DFT results

[transition-state theory on HSE06-D3(BJ)//r²SCAN+rVV10 (no better than guessing on published processes)] (100)-oriented Si substrate (2×1, every dimer atom bonded to one H) relative to an amorphous SiO2 substrate (4.1 OH/nm²), initial uptake of bis(2,4-dimethylpentadienyl)ruthenium with no inhibitor, precursor supplied at 10 Pa (remark: r2SCAN+rVV10 missed its lab check on sticking probabilities; first steps on ideal surfaces, not a film's selectivity; one patch of a glass that a learned potential made; the slab has a lower form; this approach missed its lab check on selectivity; uptake on H-terminated Si may be too low; uptake on SiO2 is rough): common logarithm of the H-terminated Si to SiO2 uptake-rate ratio at T = 250 °C = -7.5, common logarithm of the H-terminated Si to SiO2 uptake-rate ratio at T = 350 °C = -6.7